Relaxed structures from a DFT study of Mo(PF3)5 adsorbed on Mo/N-terminated β-Mo2N(001)

They can include metastable forms and reference structures, such as a clean host or a free molecule. Learned potentials proposed many of the starting structures, and made any amorphous part.

A slab (F15Mo109N54P5), relaxed in rev-vdW-DF2 with the first 108 atoms held:
183
Lattice="12.7318 0 0 0 12.7318 0 0 0 30" pbc="T T F"
Mo 2.132 0 6
Mo 6.376 0 6
Mo 10.62 0 6
Mo 2.132 4.244 6
Mo 6.376 4.244 6
Mo 10.62 4.244 6
Mo 2.132 8.488 6
Mo 6.376 8.488 6
Mo 10.62 8.488 6
N 0.01 0 6.094
N 4.254 0 6.094
N 8.498 0 6.094
N 0.01 4.244 6.094
N 4.254 4.244 6.094
N 8.498 4.244 6.094
N 0.01 8.488 6.094
N 4.254 8.488 6.094
N 8.498 8.488 6.094
Mo 0.01 2.122 6.189
Mo 4.254 2.122 6.189
Mo 8.498 2.122 6.189
Mo 0.01 6.366 6.189
Mo 4.254 6.366 6.189
Mo 8.498 6.366 6.189
Mo 0.01 10.61 6.189
Mo 4.254 10.61 6.189
Mo 8.498 10.61 6.189
Mo 2.132 2.122 7.997
Mo 6.376 2.122 7.997
Mo 10.62 2.122 7.997
Mo 2.132 6.366 7.997
Mo 6.376 6.366 7.997
Mo 10.62 6.366 7.997
Mo 2.132 10.61 7.997
Mo 6.376 10.61 7.997
Mo 10.62 10.61 7.997
N 2.132 0 8.091
N 6.376 0 8.091
N 10.62 0 8.091
N 2.132 4.244 8.091
N 6.376 4.244 8.091
N 10.62 4.244 8.091
N 2.132 8.488 8.091
N 6.376 8.488 8.091
N 10.62 8.488 8.091
Mo 0.01 0 8.185
Mo 4.254 0 8.185
Mo 8.498 0 8.185
Mo 0.01 4.244 8.185
Mo 4.254 4.244 8.185
Mo 8.498 4.244 8.185
Mo 0.01 8.488 8.185
Mo 4.254 8.488 8.185
Mo 8.498 8.488 8.185
Mo 0.01 2.122 9.993
Mo 4.254 2.122 9.993
Mo 8.498 2.122 9.993
Mo 0.01 6.366 9.993
Mo 4.254 6.366 9.993
Mo 8.498 6.366 9.993
Mo 0.01 10.61 9.993
Mo 4.254 10.61 9.993
Mo 8.498 10.61 9.993
N 2.132 2.122 10.088
N 6.376 2.122 10.088
N 10.62 2.122 10.088
N 2.132 6.366 10.088
N 6.376 6.366 10.088
N 10.62 6.366 10.088
N 2.132 10.61 10.088
N 6.376 10.61 10.088
N 10.62 10.61 10.088
Mo 2.132 0 10.182
Mo 6.376 0 10.182
Mo 10.62 0 10.182
Mo 2.132 4.244 10.182
Mo 6.376 4.244 10.182
Mo 10.62 4.244 10.182
Mo 2.132 8.488 10.182
Mo 6.376 8.488 10.182
Mo 10.62 8.488 10.182
Mo 0.01 0 11.99
Mo 4.254 0 11.99
Mo 8.498 0 11.99
Mo 0.01 4.244 11.99
Mo 4.254 4.244 11.99
Mo 8.498 4.244 11.99
Mo 0.01 8.488 11.99
Mo 4.254 8.488 11.99
Mo 8.498 8.488 11.99
N 0.01 2.122 12.084
N 4.254 2.122 12.084
N 8.498 2.122 12.084
N 0.01 6.366 12.084
N 4.254 6.366 12.084
N 8.498 6.366 12.084
N 0.01 10.61 12.084
N 4.254 10.61 12.084
N 8.498 10.61 12.084
Mo 2.132 2.122 12.178
Mo 6.376 2.122 12.178
Mo 10.62 2.122 12.178
Mo 2.132 6.366 12.178
Mo 6.376 6.366 12.178
Mo 10.62 6.366 12.178
Mo 2.132 10.61 12.178
Mo 6.376 10.61 12.178
Mo 10.62 10.61 12.178
N 8.502 4.244 14.026
N 0.008 8.48 14.03
N 0.008 0.002 14.054
Mo 2.129 0.011 14.143
N 4.254 0.007 14.06
Mo 6.377 0.003 14.147
N 8.498 0 14.059
N 0.014 4.244 14.052
Mo 10.623 4.249 14.072
N 4.257 4.251 14.062
Mo 2.121 8.491 14.129
N 4.254 8.488 14.055
N 8.5 8.48 14.063
Mo 10.63 8.474 14.145
Mo 10.62 12.72 14.148
Mo 2.103 4.24 14.171
Mo 6.397 4.249 14.153
Mo 6.38 8.478 14.155
Mo 0.011 2.137 14.277
Mo 4.238 2.127 14.258
Mo 8.499 2.128 14.265
Mo 4.263 6.369 14.259
Mo 8.497 6.361 14.274
Mo 12.72 6.369 14.291
Mo 0.004 10.602 14.267
Mo 4.251 10.615 14.25
Mo 8.516 10.607 14.264
Mo 10.634 2.116 15.95
Mo 6.35 6.373 15.949
Mo 2.155 10.619 15.949
Mo 2.143 2.114 15.967
Mo 6.36 2.11 15.951
Mo 4.243 4.229 16.049
Mo 10.676 6.332 16.04
Mo 2.158 6.381 15.959
Mo 4.286 8.527 16.047
Mo 6.381 10.618 15.957
Mo 10.605 10.608 15.966
Mo 0.014 12.712 16.042
N 10.578 4.21 16.148
Mo 0.009 4.316 16.125
Mo 8.433 4.257 16.057
Mo 0.006 8.523 16.065
Mo 8.473 8.508 16.058
Mo 4.25 12.727 16.057
Mo 8.484 12.725 16.053
N 2.128 -0.001 16.316
N 6.37 -0.001 16.32
N 2.132 4.232 16.312
N 6.334 4.245 16.317
N 2.145 8.507 16.253
N 6.378 8.492 16.34
N 10.605 8.487 16.279
N 10.619 12.712 16.301
F 10.72 2.188 18.262
F 8.525 4.35 18.32
F 2.307 6.414 18.271
F 0.062 8.698 18.323
F 0.359 2.168 18.89
F 8.538 6.729 18.897
P 11.814 3.085 19.147
Mo 11.792 5.429 19.183
P 9.461 5.46 19.166
F 2.323 4.218 19.268
P 1.383 5.49 19.307
P 11.864 7.737 19.34
F 10.596 8.682 19.309
F 11.383 2.309 20.466
F 8.707 5.054 20.51
F 2.068 6.177 20.558
F 12.549 8.397 20.609
P 11.617 5.413 21.484
F 10.848 6.614 22.179
F 10.869 4.255 22.253
F 0.17 5.438 22.405

A slab (F15Mo109N54P5), relaxed in rev-vdW-DF2 with the first 108 atoms held:
183
Lattice="12.7318 0 0 0 12.7318 0 0 0 30" pbc="T T F"
Mo 2.132 0 6
Mo 6.376 0 6
Mo 10.62 0 6
Mo 2.132 4.244 6
Mo 6.376 4.244 6
Mo 10.62 4.244 6
Mo 2.132 8.488 6
Mo 6.376 8.488 6
Mo 10.62 8.488 6
N 0.01 0 6.094
N 4.254 0 6.094
N 8.498 0 6.094
N 0.01 4.244 6.094
N 4.254 4.244 6.094
N 8.498 4.244 6.094
N 0.01 8.488 6.094
N 4.254 8.488 6.094
N 8.498 8.488 6.094
Mo 0.01 2.122 6.189
Mo 4.254 2.122 6.189
Mo 8.498 2.122 6.189
Mo 0.01 6.366 6.189
Mo 4.254 6.366 6.189
Mo 8.498 6.366 6.189
Mo 0.01 10.61 6.189
Mo 4.254 10.61 6.189
Mo 8.498 10.61 6.189
Mo 2.132 2.122 7.997
Mo 6.376 2.122 7.997
Mo 10.62 2.122 7.997
Mo 2.132 6.366 7.997
Mo 6.376 6.366 7.997
Mo 10.62 6.366 7.997
Mo 2.132 10.61 7.997
Mo 6.376 10.61 7.997
Mo 10.62 10.61 7.997
N 2.132 0 8.091
N 6.376 0 8.091
N 10.62 0 8.091
N 2.132 4.244 8.091
N 6.376 4.244 8.091
N 10.62 4.244 8.091
N 2.132 8.488 8.091
N 6.376 8.488 8.091
N 10.62 8.488 8.091
Mo 0.01 0 8.185
Mo 4.254 0 8.185
Mo 8.498 0 8.185
Mo 0.01 4.244 8.185
Mo 4.254 4.244 8.185
Mo 8.498 4.244 8.185
Mo 0.01 8.488 8.185
Mo 4.254 8.488 8.185
Mo 8.498 8.488 8.185
Mo 0.01 2.122 9.993
Mo 4.254 2.122 9.993
Mo 8.498 2.122 9.993
Mo 0.01 6.366 9.993
Mo 4.254 6.366 9.993
Mo 8.498 6.366 9.993
Mo 0.01 10.61 9.993
Mo 4.254 10.61 9.993
Mo 8.498 10.61 9.993
N 2.132 2.122 10.088
N 6.376 2.122 10.088
N 10.62 2.122 10.088
N 2.132 6.366 10.088
N 6.376 6.366 10.088
N 10.62 6.366 10.088
N 2.132 10.61 10.088
N 6.376 10.61 10.088
N 10.62 10.61 10.088
Mo 2.132 0 10.182
Mo 6.376 0 10.182
Mo 10.62 0 10.182
Mo 2.132 4.244 10.182
Mo 6.376 4.244 10.182
Mo 10.62 4.244 10.182
Mo 2.132 8.488 10.182
Mo 6.376 8.488 10.182
Mo 10.62 8.488 10.182
Mo 0.01 0 11.99
Mo 4.254 0 11.99
Mo 8.498 0 11.99
Mo 0.01 4.244 11.99
Mo 4.254 4.244 11.99
Mo 8.498 4.244 11.99
Mo 0.01 8.488 11.99
Mo 4.254 8.488 11.99
Mo 8.498 8.488 11.99
N 0.01 2.122 12.084
N 4.254 2.122 12.084
N 8.498 2.122 12.084
N 0.01 6.366 12.084
N 4.254 6.366 12.084
N 8.498 6.366 12.084
N 0.01 10.61 12.084
N 4.254 10.61 12.084
N 8.498 10.61 12.084
Mo 2.132 2.122 12.178
Mo 6.376 2.122 12.178
Mo 10.62 2.122 12.178
Mo 2.132 6.366 12.178
Mo 6.376 6.366 12.178
Mo 10.62 6.366 12.178
Mo 2.132 10.61 12.178
Mo 6.376 10.61 12.178
Mo 10.62 10.61 12.178
N 0.01 0 14.045
N 0.011 4.243 14.05
Mo 2.105 0.003 14.137
N 4.251 0.001 14.053
N 8.5 -0.001 14.053
Mo 2.12 4.244 14.145
N 4.253 4.24 14.057
Mo 6.376 4.231 14.146
N 8.498 4.241 14.054
Mo 10.629 4.248 14.13
N 0.009 8.489 14.05
Mo 2.123 8.483 14.131
N 4.254 8.491 14.054
Mo 6.376 8.501 14.146
N 8.499 8.492 14.056
Mo 10.631 8.488 14.145
Mo 10.646 12.729 14.138
Mo 6.375 0 14.154
Mo 0.011 2.106 14.284
Mo 4.253 2.121 14.26
Mo 8.489 2.122 14.257
Mo 0.01 6.366 14.282
Mo 4.234 6.365 14.251
Mo 8.517 6.367 14.25
Mo 0.008 10.626 14.284
Mo 4.263 10.609 14.257
Mo 8.498 10.61 14.26
Mo 6.376 6.366 15.947
Mo 8.459 0.008 16.047
Mo 2.162 2.127 15.958
Mo 6.376 2.13 15.955
Mo 10.589 2.134 15.951
Mo 4.276 4.275 16.049
Mo 8.468 4.272 16.046
Mo 2.145 6.362 15.962
Mo 10.607 6.369 15.961
Mo 4.283 8.459 16.046
Mo 8.476 8.456 16.049
Mo 2.161 10.598 15.951
Mo 6.376 10.602 15.955
Mo 10.589 10.604 15.957
Mo 4.293 12.723 16.047
Mo 0.008 4.223 16.064
Mo 0.011 8.507 16.064
Mo 0.009 0 16.154
N 10.591 0.004 16.245
N 2.159 12.728 16.244
N 6.376 0 16.34
N 6.372 4.246 16.33
N 2.139 4.253 16.286
N 10.605 4.265 16.26
N 2.146 8.467 16.262
N 6.379 8.486 16.33
N 10.612 8.479 16.287
F 2.451 2.195 18.31
F 10.468 2.349 18.299
F 2.283 10.397 18.297
F 10.294 10.532 18.31
F 12.639 3.42 18.5
F 0.121 9.317 18.514
F 3.459 0.112 18.923
F 9.282 12.616 18.918
P 11.868 2.125 19.147
P 0.887 10.618 19.151
P 2.133 0.923 19.32
P 10.615 11.813 19.308
Mo 0.002 0.004 19.371
F 11.329 2.97 20.38
F 1.44 9.789 20.386
F 2.774 1.664 20.56
F 9.982 11.076 20.56
P 12.628 12.722 21.67
F 11.368 0.636 22.389
F 12.596 11.341 22.45
F 0.997 0.687 22.571

A slab (F15Mo109N54P5), relaxed in rev-vdW-DF2 with the first 108 atoms held:
183
Lattice="12.7318 0 0 0 12.7318 0 0 0 30" pbc="T T F"
Mo 2.132 0 6
Mo 6.376 0 6
Mo 10.62 0 6
Mo 2.132 4.244 6
Mo 6.376 4.244 6
Mo 10.62 4.244 6
Mo 2.132 8.488 6
Mo 6.376 8.488 6
Mo 10.62 8.488 6
N 0.01 0 6.094
N 4.254 0 6.094
N 8.498 0 6.094
N 0.01 4.244 6.094
N 4.254 4.244 6.094
N 8.498 4.244 6.094
N 0.01 8.488 6.094
N 4.254 8.488 6.094
N 8.498 8.488 6.094
Mo 0.01 2.122 6.189
Mo 4.254 2.122 6.189
Mo 8.498 2.122 6.189
Mo 0.01 6.366 6.189
Mo 4.254 6.366 6.189
Mo 8.498 6.366 6.189
Mo 0.01 10.61 6.189
Mo 4.254 10.61 6.189
Mo 8.498 10.61 6.189
Mo 2.132 2.122 7.997
Mo 6.376 2.122 7.997
Mo 10.62 2.122 7.997
Mo 2.132 6.366 7.997
Mo 6.376 6.366 7.997
Mo 10.62 6.366 7.997
Mo 2.132 10.61 7.997
Mo 6.376 10.61 7.997
Mo 10.62 10.61 7.997
N 2.132 0 8.091
N 6.376 0 8.091
N 10.62 0 8.091
N 2.132 4.244 8.091
N 6.376 4.244 8.091
N 10.62 4.244 8.091
N 2.132 8.488 8.091
N 6.376 8.488 8.091
N 10.62 8.488 8.091
Mo 0.01 0 8.185
Mo 4.254 0 8.185
Mo 8.498 0 8.185
Mo 0.01 4.244 8.185
Mo 4.254 4.244 8.185
Mo 8.498 4.244 8.185
Mo 0.01 8.488 8.185
Mo 4.254 8.488 8.185
Mo 8.498 8.488 8.185
Mo 0.01 2.122 9.993
Mo 4.254 2.122 9.993
Mo 8.498 2.122 9.993
Mo 0.01 6.366 9.993
Mo 4.254 6.366 9.993
Mo 8.498 6.366 9.993
Mo 0.01 10.61 9.993
Mo 4.254 10.61 9.993
Mo 8.498 10.61 9.993
N 2.132 2.122 10.088
N 6.376 2.122 10.088
N 10.62 2.122 10.088
N 2.132 6.366 10.088
N 6.376 6.366 10.088
N 10.62 6.366 10.088
N 2.132 10.61 10.088
N 6.376 10.61 10.088
N 10.62 10.61 10.088
Mo 2.132 0 10.182
Mo 6.376 0 10.182
Mo 10.62 0 10.182
Mo 2.132 4.244 10.182
Mo 6.376 4.244 10.182
Mo 10.62 4.244 10.182
Mo 2.132 8.488 10.182
Mo 6.376 8.488 10.182
Mo 10.62 8.488 10.182
Mo 0.01 0 11.99
Mo 4.254 0 11.99
Mo 8.498 0 11.99
Mo 0.01 4.244 11.99
Mo 4.254 4.244 11.99
Mo 8.498 4.244 11.99
Mo 0.01 8.488 11.99
Mo 4.254 8.488 11.99
Mo 8.498 8.488 11.99
N 0.01 2.122 12.084
N 4.254 2.122 12.084
N 8.498 2.122 12.084
N 0.01 6.366 12.084
N 4.254 6.366 12.084
N 8.498 6.366 12.084
N 0.01 10.61 12.084
N 4.254 10.61 12.084
N 8.498 10.61 12.084
Mo 2.132 2.122 12.178
Mo 6.376 2.122 12.178
Mo 10.62 2.122 12.178
Mo 2.132 6.366 12.178
Mo 6.376 6.366 12.178
Mo 10.62 6.366 12.178
Mo 2.132 10.61 12.178
Mo 6.376 10.61 12.178
Mo 10.62 10.61 12.178
N 0.014 4.252 14.032
N 4.253 4.254 14.035
N 0.012 8.476 14.036
N 4.251 8.48 14.033
N 4.252 0.002 14.062
Mo 6.372 0 14.144
N 8.498 0 14.057
Mo 10.624 -0.001 14.143
N 8.498 4.248 14.059
Mo 2.131 4.253 14.117
Mo 10.635 4.252 14.143
Mo 2.134 8.478 14.116
Mo 6.36 8.481 14.143
N 8.498 8.484 14.06
N 0.012 12.73 14.062
Mo 2.132 0 14.159
Mo 8.496 2.122 14.248
Mo 6.361 4.252 14.153
Mo 10.635 8.478 14.154
Mo 8.5 10.61 14.249
Mo 0.02 2.127 14.266
Mo 4.244 2.129 14.267
Mo 0.025 6.367 14.297
Mo 4.239 6.365 14.297
Mo 8.499 6.366 14.264
Mo 0.02 10.602 14.267
Mo 4.244 10.605 14.267
Mo 6.396 2.107 15.947
Mo 10.6 2.105 15.946
Mo 6.396 10.626 15.947
Mo 10.6 10.625 15.947
Mo 2.129 2.116 15.961
Mo 6.393 6.368 15.96
Mo 10.608 6.364 15.963
Mo 2.136 10.615 15.96
Mo 0.005 0.002 16.055
Mo 8.497 0 16.054
Mo 4.288 4.213 16.067
Mo 8.492 4.223 16.051
Mo 12.705 4.21 16.065
Mo 2.13 6.366 16.077
Mo 4.29 8.518 16.065
Mo 8.502 8.509 16.052
Mo 12.708 8.521 16.067
Mo 4.259 12.73 16.056
N 2.13 4.223 16.226
N 2.134 8.509 16.225
N 2.132 0 16.329
N 6.377 0.001 16.317
N 6.39 4.238 16.304
N 10.596 4.232 16.283
N 6.398 8.498 16.286
N 10.604 8.495 16.303
N 10.619 12.73 16.317
F 4.358 3.942 18.353
F 12.507 4.072 18.359
F 4.464 8.664 18.357
F 12.632 8.813 18.353
F 11.431 6.225 18.681
F 5.538 6.53 18.757
F 2.272 2.928 18.964
F 1.997 9.808 18.957
P 0.002 5.461 19.25
P 4.222 7.296 19.277
P 3.061 4.263 19.352
Mo 2.112 6.368 19.421
P 1.188 8.489 19.363
F 11.968 4.843 20.495
F 4.942 7.957 20.525
F 3.814 3.643 20.601
F 0.444 9.136 20.598
P 2.088 6.254 21.713
F 1.607 4.91 22.41
F 3.428 6.42 22.544
F 1.203 7.237 22.587

A slab (F15Mo109N54P5), relaxed in rev-vdW-DF2 with the first 108 atoms held:
183
Lattice="12.7318 0 0 0 12.7318 0 0 0 30" pbc="T T F"
Mo 2.132 0 6
Mo 6.376 0 6
Mo 10.62 0 6
Mo 2.132 4.244 6
Mo 6.376 4.244 6
Mo 10.62 4.244 6
Mo 2.132 8.488 6
Mo 6.376 8.488 6
Mo 10.62 8.488 6
N 0.01 0 6.094
N 4.254 0 6.094
N 8.498 0 6.094
N 0.01 4.244 6.094
N 4.254 4.244 6.094
N 8.498 4.244 6.094
N 0.01 8.488 6.094
N 4.254 8.488 6.094
N 8.498 8.488 6.094
Mo 0.01 2.122 6.189
Mo 4.254 2.122 6.189
Mo 8.498 2.122 6.189
Mo 0.01 6.366 6.189
Mo 4.254 6.366 6.189
Mo 8.498 6.366 6.189
Mo 0.01 10.61 6.189
Mo 4.254 10.61 6.189
Mo 8.498 10.61 6.189
Mo 2.132 2.122 7.997
Mo 6.376 2.122 7.997
Mo 10.62 2.122 7.997
Mo 2.132 6.366 7.997
Mo 6.376 6.366 7.997
Mo 10.62 6.366 7.997
Mo 2.132 10.61 7.997
Mo 6.376 10.61 7.997
Mo 10.62 10.61 7.997
N 2.132 0 8.091
N 6.376 0 8.091
N 10.62 0 8.091
N 2.132 4.244 8.091
N 6.376 4.244 8.091
N 10.62 4.244 8.091
N 2.132 8.488 8.091
N 6.376 8.488 8.091
N 10.62 8.488 8.091
Mo 0.01 0 8.185
Mo 4.254 0 8.185
Mo 8.498 0 8.185
Mo 0.01 4.244 8.185
Mo 4.254 4.244 8.185
Mo 8.498 4.244 8.185
Mo 0.01 8.488 8.185
Mo 4.254 8.488 8.185
Mo 8.498 8.488 8.185
Mo 0.01 2.122 9.993
Mo 4.254 2.122 9.993
Mo 8.498 2.122 9.993
Mo 0.01 6.366 9.993
Mo 4.254 6.366 9.993
Mo 8.498 6.366 9.993
Mo 0.01 10.61 9.993
Mo 4.254 10.61 9.993
Mo 8.498 10.61 9.993
N 2.132 2.122 10.088
N 6.376 2.122 10.088
N 10.62 2.122 10.088
N 2.132 6.366 10.088
N 6.376 6.366 10.088
N 10.62 6.366 10.088
N 2.132 10.61 10.088
N 6.376 10.61 10.088
N 10.62 10.61 10.088
Mo 2.132 0 10.182
Mo 6.376 0 10.182
Mo 10.62 0 10.182
Mo 2.132 4.244 10.182
Mo 6.376 4.244 10.182
Mo 10.62 4.244 10.182
Mo 2.132 8.488 10.182
Mo 6.376 8.488 10.182
Mo 10.62 8.488 10.182
Mo 0.01 0 11.99
Mo 4.254 0 11.99
Mo 8.498 0 11.99
Mo 0.01 4.244 11.99
Mo 4.254 4.244 11.99
Mo 8.498 4.244 11.99
Mo 0.01 8.488 11.99
Mo 4.254 8.488 11.99
Mo 8.498 8.488 11.99
N 0.01 2.122 12.084
N 4.254 2.122 12.084
N 8.498 2.122 12.084
N 0.01 6.366 12.084
N 4.254 6.366 12.084
N 8.498 6.366 12.084
N 0.01 10.61 12.084
N 4.254 10.61 12.084
N 8.498 10.61 12.084
Mo 2.132 2.122 12.178
Mo 6.376 2.122 12.178
Mo 10.62 2.122 12.178
Mo 2.132 6.366 12.178
Mo 6.376 6.366 12.178
Mo 10.62 6.366 12.178
Mo 2.132 10.61 12.178
Mo 6.376 10.61 12.178
Mo 10.62 10.61 12.178
N 8.489 0.009 14.045
N 0.015 4.241 14.045
N 4.265 4.229 14.036
N 8.491 4.231 14.035
N 4.255 8.488 14.049
N 4.257 12.73 14.039
N 0.007 0.005 14.068
Mo 2.151 4.233 14.131
Mo 6.379 4.226 14.102
Mo 10.598 4.223 14.127
N 0.011 8.498 14.062
Mo 6.379 8.471 14.131
N 8.499 8.487 14.051
Mo 10.62 8.499 14.145
Mo 6.371 12.699 14.052
Mo 2.158 0.001 14.176
Mo 10.596 0 14.17
Mo 0.007 6.377 14.249
Mo 2.132 8.512 14.152
Mo 4.189 2.122 14.261
Mo 8.532 2.135 14.281
Mo 12.721 2.125 14.264
Mo 8.489 6.345 14.265
Mo 4.271 6.357 14.261
Mo 0.015 10.617 14.261
Mo 4.252 10.623 14.263
Mo 8.494 10.612 14.26
Mo 2.117 6.397 15.944
Mo 6.357 6.363 15.947
Mo 10.656 6.385 15.934
Mo 6.373 10.58 15.928
Mo 2.1 2.142 15.973
Mo 10.645 2.125 15.963
Mo 12.725 4.296 16.03
Mo 4.253 8.457 16.034
Mo 8.502 8.477 16.037
Mo 2.17 10.62 15.992
Mo 10.642 10.595 15.956
Mo 4.23 0.063 16.103
Mo 4.186 4.26 16.065
Mo 8.541 4.302 16.147
Mo 0.004 8.486 16.057
N 6.398 12.667 16.125
Mo 8.539 12.731 16.068
Mo 12.72 12.715 16.056
Mo 6.396 2.143 16.152
N 6.347 4.297 16.192
N 2.1 0.022 16.307
N 10.645 4.247 16.268
N 2.084 4.288 16.254
N 2.134 8.498 16.308
N 6.375 8.46 16.293
N 10.615 8.487 16.327
N 10.634 12.726 16.347
F 8.588 4.727 18.017
F 6.54 10.511 18.277
F 2.74 10.702 18.305
F 2 2.46 18.358
F 3.858 4.034 18.395
F 8.161 12.278 18.399
P 6.713 2.408 18.53
Mo 4.975 0.802 18.986
P 3.494 2.559 19.043
P 6.665 11.976 19.047
F 8.143 2.179 19.229
F 6.436 3.852 19.161
P 3.245 11.998 19.259
F 1.754 12.518 19.466
F 7.27 11.331 20.347
F 2.938 3.198 20.375
F 3.297 11.034 20.526
P 5.101 0.996 21.284
F 5.826 2.259 21.902
F 3.757 1.11 22.117
F 5.782 12.636 22.203
